Computed values

According to r2SCAN+SOC, holes in Ba₃Zr₂TiO₉ (space group P3̄m1, trigonal) has a (S²σ/τ)_max at T = 300 K of 34 ×10¹⁰ W/(m K² s), a (S²σ/τ)_max at T = 600 K of 58 ×10¹⁰ W/(m K² s) and a (S²σ/τ)_max at T = 900 K of 72 ×10¹⁰ W/(m K² s). According to r2SCAN+SOC, holes in LiTaO2 (space group P63/mmc) has a (S²σ/τ)_max at T = 300 K of 3.9 ×10¹⁰ W/(m K² s), a (S²σ/τ)_max at T = 600 K of 13 ×10¹⁰ W/(m K² s) and a (S²σ/τ)_max at T = 900 K of 30 ×10¹⁰ W/(m K² s). According to r2SCAN+SOC, negative charge carriers (e⁻) in Na₂TiOS₂ (space group P2₁/c, monoclinic) (remark: The electrons are so heavy that they may hop rather than move in bands, which the calculation assumes) has a (S²σ/τ)_max at T = 300 K of 11 ×10¹⁰ W/(m K² s), a (S²σ/τ)_max at T = 600 K of 14 ×10¹⁰ W/(m K² s) and a (S²σ/τ)_max at T = 900 K of 14 ×10¹⁰ W/(m K² s). According to HSE06+SOC, holes in BaIr₄S₈ (space group C2/m, monoclinic) has a (S²σ/τ)_max at T = 300 K of 7.9 ×10¹⁰ W/(m K² s), a (S²σ/τ)_max at T = 600 K of 13 ×10¹⁰ W/(m K² s) and a (S²σ/τ)_max at T = 900 K of 20 ×10¹⁰ W/(m K² s). According to HSE06+SOC, holes in ZrNb₃O₆ (space group R3̄, rhombohedral) has a (S²σ/τ)_max at T = 300 K of 7.1 ×10¹⁰ W/(m K² s), a (S²σ/τ)_max at T = 600 K of 13 ×10¹⁰ W/(m K² s) and a (S²σ/τ)_max at T = 900 K of 14 ×10¹⁰ W/(m K² s). At the r2SCAN+SOC level, holes in Ba₄AsPO (space group Cmcm, orthorhombic) (remark: The undoped crystal's own electrons and holes change the coefficient by 10 μV/K or more up to 10¹⁸ per cm³ at 900 K, and the second set's often at heavier doping and lower temperature too. Those values hang on the gap, and on giving electrons and holes the same relaxation time. r2SCAN usually makes a gap too narrow. HSE06 gives these bands a gap of 1.19 eV) shows a maximum power factor per unit relaxation time (PF/τ) for Seebeck magnitudes ≥ 100 μV/K at 300 K of 12 ×10¹⁰ W/(m K² s). According to r2SCAN+SOC, negative charge carriers (e⁻) in MgBeSi₂P₄ (space group I4̄, tetragonal) has a maximum power factor per unit relaxation time (PF/τ) for Seebeck magnitudes ≥ 100 μV/K at 300 K of 3.2 ×10¹⁰ W/(m K² s) and a maximum power factor per unit relaxation time (PF/τ) for Seebeck magnitudes ≥ 100 μV/K at 600 K of 25 ×10¹⁰ W/(m K² s). At the r2SCAN+SOC level, negative charge carriers (e⁻) in MgZn₂S₃ (space group Cmc2₁, orthorhombic) shows a (S²σ/τ)_max at T = 300 K of 2.0 ×10¹⁰ W/(m K² s), a (S²σ/τ)_max at T = 600 K of 5.4 ×10¹⁰ W/(m K² s) and a (S²σ/τ)_max at T = 900 K of 9.7 ×10¹⁰ W/(m K² s). According to r2SCAN+SOC, holes in Rb₂PaF₇ (space group C2/c, monoclinic) (remark: The holes are so heavy that they may hop rather than move in bands, which the calculation assumes) has a (S²σ/τ)_max at T = 300 K of 2.9 ×10¹⁰ W/(m K² s), a (S²σ/τ)_max at T = 600 K of 2.7 ×10¹⁰ W/(m K² s) and a (S²σ/τ)_max at T = 900 K of 2.6 ×10¹⁰ W/(m K² s). According to r2SCAN+SOC, electrons in VRuAs (space group F-43m) (remark: The undoped crystal's own electrons and holes change the coefficient by 10 μV/K or more up to 10¹⁹ per cm³ at 600 K and up to 10²⁰ at 900 K, and the second set's often at heavier doping and lower temperature too. Those values hang on the gap, and on giving electrons and holes the same relaxation time. r2SCAN usually makes a gap too narrow. HSE06 gives these bands a gap of 1.08 eV) has a (S²σ/τ)_max at T = 300 K of 23 ×10¹⁰ W/(m K² s), a (S²σ/τ)_max at T = 600 K of 77 ×10¹⁰ W/(m K² s) and a (S²σ/τ)_max at T = 900 K of 130 ×10¹⁰ W/(m K² s). According to r2SCAN+SOC, negative charge carriers (e⁻) in Ca₂MgAl₂Si₃O₁₂ (space group P1, triclinic) has a (S²σ/τ)_max at T = 300 K of 2.8 ×10¹⁰ W/(m K² s), a (S²σ/τ)_max at T = 600 K of 7.7 ×10¹⁰ W/(m K² s) and a (S²σ/τ)_max at T = 900 K of 14 ×10¹⁰ W/(m K² s). According to r2SCAN+SOC, negative charge carriers (e⁻) in Zn₃Ta₂O₈ (space group C2/c, monoclinic) has a maximum power factor per unit relaxation time (PF/τ) for Seebeck magnitudes ≥ 100 μV/K at 300 K of 4.1 ×10¹⁰ W/(m K² s).